First-principles data

* BiNbO4 [Cmcm]: r2SCAN+rVV10 mass per unit volume 7.26 g/cc, energy of cohesion 5.77 eV/atom; vs experimental value: BiNbO4 (phase not stated): density = 7.297 g/cm³ (from XRD lattice parameters)